Calculated properties

Within r2SCAN, the ordered PtSe$_{0.25}$S$_{0.75}$(112) surface [I-42m, tetragonal] is found to have a surface energy of 0.88 J/m².

Within r2SCAN, the (310) surface of Be4AlAsSe4 [Cmc21] is found to have a surface energy of 0.51 J/m².